We ran r2SCAN meta-GGA on Zn4OTeS2 [P-42m] and found that its ΔEf is -0.87 eV atom⁻¹.